Calculated properties

According to r2SCAN, orthorhombic TiAsTe [Immm, #71] has a calculated bandgap energy of 0.00 eV.